Formula & Space group & Case & Functional & Remark & Surface energy [J/m^2] & lab value \\
\hline
PtCu3 & Pmmm & (110) face, 6.5 Å thick film & SevenNet-l3i5 (machine-learned potential) & - & 1.39 & - \\
LaNiBN & P4/nmm & (001) face, 22.1 Å thick film & DFT-LDA & doubtful: it includes the strain energy of another functional's geometry & 1.13 & - \\
Si2CGe & P3m1 & (11-20) face, 3.4 Å thick film & DFT (PBE) & doubtful: it includes the strain energy of another functional's geometry & 0.41 & - \\
Zr2Rh & I4/mcm & (101) surface, 8.4 Å film & r2SCAN meta-GGA & - & 1.81 & - \\
Cd3ZnSe2Te2 & Cm & (010) surface, 4.4 Å film & rSCAN & doubtful: it includes the strain energy of another functional's geometry & 0.23 & - \\
half-Heusler ScAuSn & F-43m & (110) surface, 9.2 Å film & DFT (PBE) & - & 1.24 & - \\
hcp Li & P63/mmc & (0001) surface, 5.1 Å film & DFT (PBEsol) & doubtful: it includes the strain energy of another functional's geometry & 0.54 & - \\
PtNiGe2 & Pmn21 & (100) surface, 3.6 Å film & DFT (PBEsol) & - & 1.17 & - \\
Al2PAs & R3m & (11-20) face, 9.9 Å thick film & rSCAN & doubtful: it includes the strain energy of another functional's geometry & 0.92 & - \\
In2AlSb3 & I-4m2 & (100) face, 6.9 Å thick film & DFT-LDA & doubtful: it includes the strain energy of another functional's geometry & 0.62 & - \\
WC-type niobium nitride & - & (11-20) face, 8.9 Å thick film & r2SCAN meta-GGA & doubtful: it includes the strain energy of another functional's geometry & 3.17 & - \\
LuF3 & P-3m1 & (11-20) surface, 5.8 Å film & DFT (PBE) & - & 0.45 & - \\
RuIr & P4/mmm & (110) face, 7.7 Å thick film & DFT-LDA & doubtful: it includes the strain energy of another functional's geometry & 3.61 & - \\
Mo2N (dimolybdenum nitride) & R-3m & (11-20) face, 4.3 Å thick film & PET-MAD-S 1.6 (machine-learned potential) & - & 3.00 & - \\
TlTaS3 & Pnma & (010) face, 3.5 Å thick film & PET-OMat-S (machine-learned potential) & - & 0.14 & - \\
In2AlAs3 & I-4m2 & (100) surface, 4.2 Å film & r2SCAN meta-GGA & - & 0.54 & - \\
wurtzite aluminum antimonide & P63mc & (10-10) face, 11.3 Å thick film & PET-OMAD-S (machine-learned potential) & - & 0.54 & - \\
Nb2WCN2 & P3m1 & (11-20) face, 4.4 Å thick film & DFT (PBE) & - & 3.04 & - \\
β-lithium sulfate & - & (001) face, 7.9 Å thick film & DFT-LDA & doubtful: it includes the strain energy of another functional's geometry & 0.34 & - \\
TiP-type hafnium phosphide & - & (11-20) face, 3.6 Å thick film & r2SCAN meta-GGA & - & 1.36 & - \\
Ta2NbC3 & P-3m1 & (10-10) face, 8.1 Å thick film & DFT-LDA & - & 3.86 & - \\
LiRh & P-6m2 & (11-20) face, 6.6 Å thick film & DFT (PBEsol) & - & 1.76 & - \\
rock salt zirconium carbide & Fm-3m & (001) face, 4.7 Å thick film & optB88-vdW & doubtful: it includes the strain energy of another functional's geometry & 1.92 & ZrC (Fm-3m): mean surface energy = 0.9 J/m² \\
γ-lithium aluminate & - & (001) face, 4.7 Å thick film & DFT (PBEsol) & - & 1.70 & - \\